Calculated properties

[r2SCAN] La2PdZn2 in C2/m: states at the Fermi level per eV per atom of its element (La 5d) = 1.02, states at the Fermi level per eV per atom of its element (La 4f) = 0.12, states at the Fermi level per eV per atom of its element (Pd 4d) = 0.13, states at the Fermi level per eV per atom of its element (Zn 3d) = 0.009
[r2SCAN] Ag2In8Ga3 in Cmmm: nearest neighbours (Ag–In) = 2.84 Å, nearest neighbours (In–Ga) = 2.95 Å
[r2SCAN] La2AgAl3 in P63/mmc: states at the Fermi level = 0.52 per eV per atom
[r2SCAN] UWB4 in Pbam: bulk modulus = 241 GPa
[r2SCAN] Sr2Pd3Sn4Bi in P-4m2: permittivity at 633 nm (ε1) = -5.1, permittivity at 633 nm (ε2) = 15
[HSE06] Cs3CoCl5 in I4/mcm: calculated least direct gap = 4.68 eV
[r2SCAN] U2Os2Zn in Immm: magnetisation = 0.33 T, spin polarisation at Fermi level = 58 %
[r2SCAN] Ca2ZrPt7P3 in I-4m2: interband ε2 (0.5 eV) = 25, interband ε2 (0.75 eV) = 27, interband ε2 (1 eV) = 33, interband ε2 (1.25 eV) = 29, interband ε2 (1.5 eV) = 32, interband ε2 (2 eV) = 19
[r2SCAN+rVV10] Tl2SiSeS2 in P-1: elastic constant (C11) = 44.9 GPa, elastic constant (C12) = 9.6 GPa, elastic constant (C13) = 10.7 GPa, elastic constant (C22) = 38.7 GPa, elastic constant (C23) = 14.1 GPa, elastic constant (C33) = 48.3 GPa
[r2SCAN] Ni3S2 in R32: elastic constant (C11) = 233 GPa, elastic constant (C12) = 120 GPa, elastic constant (C13) = 78.5 GPa, elastic constant (C33) = 233 GPa, elastic constant (C44) = 59.1 GPa, elastic constant (C14) = 4.3 GPa
[r2SCAN+SOC] C34H20N2O8 in P-1: valence spin splitting = 0.00 meV, valence spin splitting coefficient α = 0.00 eV Å, conduction spin splitting = 0.00 meV, conduction spin splitting coefficient α = 0.00 eV Å
[r2SCAN+U+rVV10] TlFe2Br8 in C2/m: electron density of states mass = 4.4 m_e, effective density of conduction states at 300 K = 2.3e+20 per cm³, distance to the next conduction band of its spin = 0.70 eV, hole mass = 3.1 m_e, hole density of states mass = 4.5 m_e, effective density of valence states at 300 K = 2.4e+20 per cm³